| crystal | symmetry | case | experiment | functional | remark | result |
|---|---|---|---|---|---|---|
| monoclinic zirconium telluride (ZrTe2) | C2/m, No. 12 | - | - | r²SCAN | - | elastic Debye temperature 227.0 K |
| monoclinic MgCd3S2Te2 | Cm, No. 8 | - | - | LDA | doubtful: it includes the strain energy of another functional's geometry | energy of formation -0.7 eV/atom |
| Cs2TlMnCl6 | - | (110) film, about 8 Å thick (on the ordered crystal's own axes) | - | PBEsol+U | - | ionization energy 6.1 eV |
| rhombohedral ordered Sn0.2Ge0.6Si0.2 | R3m, No. 160 | P substituting for Sn (P_Sn) (site 1 of 2), 1 in 6 | - | r²SCAN | - | density of states within about 0.4 eV of the Fermi level 0.155 states/eV per atom |
| Ba2Bi2O2Te3 | C2/m | (010) surface, 8.7 Å film | - | SevenNet-0 (machine-learned potential) | - | surface energy 0.3 J/m2 |
| monoclinic ordered Cd0.8Hg0.2Te(010) surface | Cm, No. 8 | 9.2 Å film | - | WC | - | electron affinity 3.9 eV |
| monoclinic sodium lithium zinc selenide (NaLiZnSe2) | C2/m, No. 12 | (010) surface, 4.0 Å film | - | HSE06 | - | ionization energy 5.7 eV |
| Cu2CdSiS4 | Pmn21 | As substituting for S (site 1 of 3), 1 in 16 | undoped Cu2CdSiS4 (orthorhombic, Pmn21): band gap 2.45 eV | HSE12s | - | theoretical widest gap near the Fermi level 1.440 eV; theoretical gap between filled and empty levels 0.696 eV; net spin moment of the cell 1 μB; largest spin moment on one atom 0.240 μB |
| orthorhombic RhPd5 intermetallic | Cmmm, No. 65 | (100) surface, 7.7 Å film | - | r²SCAN | - | mean distance to the nearest neighbour 2.689 Å; distance between the film's outermost nuclei 5.841 Å; shortest distance between two atoms 2.644 Å |
| L-Mg2NF | - | - | - | HSE12s | - | onset of strong absorption (10 per μm) 4.873 eV; reflectance at 589 nm 8.337 %; refractive index at 589 nm 1.812; extinction coefficient at 589 nm 0.000; refractive index at 193 nm 2.100; extinction coefficient at 193 nm 0.325 |
| monoclinic VOF2 | P21/c, No. 14 | As substituting for O (As_O), 1 in 8 | - | PBEsol+U | - | net spin moment of the cell 11 μB; largest spin moment on one atom 1.946 μB |
| Cd2SeTe | Pmc21 | (010) surface, 7.7 Å film | - | PBEsol | - | electron affinity 4.2 eV |
| orthorhombic potassium palladium sulfide (K2PdS2) | Immm, No. 71 | (100) surface, 7.2 Å film | - | optB88-vdW | - | theoretical smallest direct gap 0.699 eV |
| tetragonal Hf5Fe4Al intermetallic | P4/mmm, No. 123 | (110) surface, 8.8 Å film | - | HSE06 | doubtful | work function 4.2 eV |
| orthorhombic Nb2CN(100) surface | Imm2, No. 44 | 6.0 Å film | - | MACE-MPA-0 (machine-learned potential) | - | surface energy 2.1 J/m2 |
| Hf3Au5 | P4/mmm | (110) surface, 4.9 Å film | - | HSE06 | - | work function 4.3 eV |
| monoclinic magnesium molybdenum tungsten nitride (Mg2MoWN4) | C2/m, No. 12 | - | - | HSE06 | doubtful: it includes the strain energy of another functional's geometry | energy of mixing from MgMoN2 and MgWN2 in the P63/mmc structure -4.070 meV/atom |
| Sc5AlN6 | P-3m1 | Y substituting for Sc (site 3 of 3), 1 in 20 | - | SevenNet-l3i5+D3(BJ) (machine-learned potential) | - | substitution energy 1.3 eV |
| monoclinic BiSb5Se9 | Cm, No. 8 | - | - | PBEsol+D3(BJ) | - | theoretical band gap 0.2 eV |
| cubic W6PtAl intermetallic | Pm-3, No. 200 | - | - | PBEsol | - | theoretical band gap 0.0 eV |
| hexagonal Ta4ZnC2P | P-6m2, No. 187 | Ge substituting for C (Ge_C), 1 in 8 | - | r²SCAN | - | substitution energy 4.1 eV |
| rhombohedral hafnium zirconium niobium nitride (Hf2ZrNbN4) | R-3m, No. 166 | - | - | r²SCAN | doubtful | density of states within about 0.4 eV of the Fermi level 0.341 states/eV per atom |
| orthorhombic lithium gold nitride (Li7AuN2) | Cmmm, No. 65 | Si substituting for N (Si_N), 1 in 12 | - | optB86b-vdW | doubtful: it includes the strain energy of another functional's geometry | substitution energy 2.4 eV |
| monoclinic BaSiP2O8 | C2/m, No. 12 | Mo substituting for Si (Mo_Si), 1 in 4 | - | optB88-vdW+U | - | net spin moment of the cell 2 μB; largest spin moment on one atom 1.778 μB |
| Cd2ZnTe3 | P1 | Cu substituting for Zn (site 2 of 2), 1 in 4 | - | LDA | doubtful: it includes the strain energy of another functional's geometry | substitution energy 1.1 eV |
| monoclinic potassium zinc oxide (K2Zn3O4) | C2/c, No. 15 | neutral Zn vacancy (V_Zn) (site 1 of 2), 36-atom cell | - | HSE06 | - | theoretical widest gap near the Fermi level 2.700 eV; theoretical gap between filled and empty levels 0.215 eV; net spin moment of the cell 2 μB; largest spin moment on one atom 0.428 μB |
| CoSn4 | P4/nbm | (101) surface, 8.3 Å film | - | SOGGA | - | work function 4.3 eV |
| Hf2ZrS3Se3 | P31m | sheet, 3 layers | - | mTASK | doubtful | ionization energy 6.3 eV |
| tetragonal strontium palladium copper silicide (Sr2Pd4CuSi3) | P-4m2, No. 115 | neutral Cu antisite on the Si site (Cu_Si) (5-fold site), 30-atom cell | - | PBEsol | - | density of states within about 0.4 eV of the Fermi level 0.494 states/eV per atom |
| Co3ZnC | Pm-3m | Cd substituting for Zn, 25% Cd | - | LDA | - | density of states within about 0.4 eV of the Fermi level 1.097 states/eV per atom; spin polarisation near the Fermi level -24.24 %; net spin moment of the cell 3.616 μB; largest spin moment on one atom 0.326 μB |
| trigonal ordered AlAs0.25Sb0.75(11-20) surface | P3m1, No. 156 | 10.6 Å film | - | LAK | doubtful: it includes the strain energy of another functional's geometry | surface energy 0.6 J/m2 |
| tetragonal Sc2RhPd intermetallic | P4/mmm, No. 123 | (110) surface, 6.8 Å film | - | vdW-DF-cx | - | work function 3.4 eV |